Crystal; Symmetry; Method; Remark; ΔHf [eV atom⁻¹]
LaAl₆; Pm-3m; LDA; -; 0.6
AlB₂N₃; Cmcm; SevenNet-0 (machine-learned potential); doubtful: it includes the strain energy of another functional's geometry; -1.0
Cd₂Ge₂N₃I₃; R3; SevenNet-0 (machine-learned potential); -; 0.1
CrFeRh₂; I4/mmm; SevenNet-0 (machine-learned potential); -; -0.1